Simulation summary

Mg2NbSb3 (Cmcm)
functional: r²SCAN
remark: doubtful
index of refraction n for 589 nm light: 2.981

δ-VN
functional: r²SCAN
index of refraction n for 589 nm light: 0.762
index of refraction n for 193 nm light: 2.623